| Crystal | Space group | Case | Method | Remark | Result |
|---|---|---|---|---|---|
| MgZn₂Cl₆ | C2/m | - | r2SCAN+rVV10 | - | theoretical Eg (direct) 5.178 eV |
| alpha-sodium cobalt oxide | - | -0.5% axial strain in the [11̄00] direction | GGA-PBEsol | doubtful | average ε∞ 8.135; directionally averaged long-wavelength refractive index 2.852 |
| Li₂NiBr₅ | Cm | - | r2SCANh | - | largest atomic spin magnetic moment 0.940 μ_B |
| tantalum(IV) sulfide | R3̄m | - | DFT-LDA | - | density of electronic states g(E) within roughly 0.2 eV on either side of the Fermi level 0.535 states/eV per atom; mean Fermi velocity ⟨vF⟩ 4.984 10⁵ m/s |
| CClN | I4mm | under 4.5 GPa | HSE06+D3 | - | theoretical bandgap energy 5.9 eV |
| Ba₂IrO₄ | I4/mmm | +2% isotropic strain within the (001) plane | GGA-PBEsol | - | atomic volume 15 Å^3/atom |
| Sc5Sb4S | Immm | -2.4% uniaxial strain along [010], other dimensions held | r²SCAN | - | theoretical bandgap energy 0.0 eV |
| Al₃B₂Sb₃As₂ | R3m | - | GGA-PBEsol | - | atomic volume 22 Å^3/atom |
| copper antimony ditelluride | Cmmm | - | HSE | - | E_form 0.0 eV per atom |
| Ta₂Mo₂S₇Te | P3m1 | -0.5% axial strain in the [11̄00] direction | r2SCAN+D3(BJ) | - | unit-cell edge length a 3.279 Å; c 25.00 Å; crystal density 6.440 g/cm³; mean NN distance 2.458 Å; shortest Mo–neighbor distance in the first coordination shell 2.401 Å; largest Mo–ligand distance in the first coordination shell 2.702 Å |
| RaCr₂Bi₂ | I4/mmm | +2% biaxial strain in (110), no Poisson relaxation | HSE | - | total magnetic moment per atom 0.0 μ_B/atom |
| C₁₄H₂₄Pb₂ | C2/m | - | HSE06+D3 | - | theoretical bandgap energy 5.5 eV |